DFT results

## VSrO3 (No. 127)
r2SCAN+U results
elastic constant (C11): 343 GPa
elastic constant (C12): 113 GPa
elastic constant (C13): 98.5 GPa
elastic constant (C33): 303 GPa
elastic constant (C44): 97.9 GPa
elastic constant (C66): 128 GPa

## PdAgNaCl6 (No. 102)
r2SCAN meta-GGA results
electron mass (in the ab plane): 0.62 m_e
electron mass (along c): 16 m_e

## Zr2AuO2 (No. 139)
r2SCAN meta-GGA results
mean Bader basin volume (Au): 27.2 Å³
mean Bader basin volume (Zr): 12.8 Å³
mean Bader basin volume (O): 10.9 Å³

## Ir2CrW (No. 139)
r2SCAN meta-GGA results
permittivity at 633 nm (ε1): 7.7
permittivity at 633 nm (ε2): 32

## IrY2O6 (No. 136)
r2SCAN shifted to the HSE06 gap results
refractive index at 589 nm (across c): 2.97
refractive index at 589 nm (along c): 2.80

## KTlC4N4 (No. 88)
HSE06 hybrid DFT results
calculated least direct gap: 7.27 eV
calculated band gap with spin-orbit coupling: 7.15 eV
calculated least direct gap with spin-orbit coupling: 7.28 eV

## SnRhCa4 (No. 15)
r2SCAN meta-GGA results
log moment slope with log volume: -2.86
hydrostatic bulk modulus: 28.2 GPa

## NbNiRuCu (Pmmm)
r2SCAN meta-GGA results
elastic constant (C11): 328 GPa
elastic constant (C12): 222 GPa
elastic constant (C13): 172 GPa
elastic constant (C22): 330 GPa
elastic constant (C23): 154 GPa
elastic constant (C33): 322 GPa

## La6Sb2As3Se (No. 12)
r2SCAN+rVV10 results
colour CIELAB (L*): 63
colour CIELAB (a*): 1
colour CIELAB (b*): -3
colour CIELAB (C*): 3

## NbHf2Ca3N6 (No. 12)
r2SCAN meta-GGA results
nearest neighbours (Nb–N): 2.18 Å
nearest neighbours (Hf–N): 2.23 Å
nearest neighbours (Ca–N): 2.45 Å

## Mn2TiHf (No. 123)
r2SCAN meta-GGA results
colour CIELAB (L*): 69
colour CIELAB (a*): 2
colour CIELAB (b*): 0.00
colour CIELAB (C*): 2

## Fr2SCl6 (No. 225)
r2SCAN+rVV10 results
electron effective mass: 0.73 m_e

## Bi2Ba6SbN (No. 14)
r2SCAN+rVV10 results
nearest neighbours (Ba–N): 2.79 Å
nearest neighbours (Ba–Sb): 3.34 Å
nearest neighbours (Ba–Bi): 3.50 Å

## PrBr3 (No. 176)
r2SCAN+rVV10 results
hole mass (in the ab plane): 3.5 m_e
hole mass (along c): 1.5 m_e

## Al8Rh2Ru (No. 71)
r2SCAN meta-GGA results
wavelength (dip in reflectance): 650 nm
reflectance (dip in reflectance): 39 %

## TaMoIr6 (P4/mmm)
r2SCAN meta-GGA results
colour CIELAB (L*): 83
colour CIELAB (a*): 0.00
colour CIELAB (b*): -1
colour CIELAB (C*): 1